Simulation summary

formula  case  method  remark  result
amorphous In-Ga-Zn oxide (In:Ga:Zn = 1:3:6)  O atom (bonded to 2 Ga and 1 Zn; 1.85 Å from the defect) at interstitial H (charge +1; as a hydroxyl; nearest metals Zn at 2.4 Å, Zn at 2.4 Å, Zn at 2.5 Å, In at 2.8 Å and Ga at 2.8 Å)  r2SCAN  such values missed their lab check; a learned potential made the glass; includes a lasting rearrangement of the glass  C_Q(¹⁷O) 3.74 MHz; quadrupole asymmetry parameter η 0.49
amorphous In-Zn-O with In:Zn = 2:1  O atom (bonded to 4 In; 2.85 Å from the defect) at an O vacancy holding two H (charge 0; as two H on metals; the missing O was bonded to 3 In and 1 Zn; nearest metals In at 2.0 Å, In at 2.1 Å, In at 2.4 Å, Zn at 2.7 Å and In at 3.3 Å)  LAK on r2SCAN geometries  such values missed their lab check; a learned potential made the glass  C_Q(¹⁷O) 3.30 MHz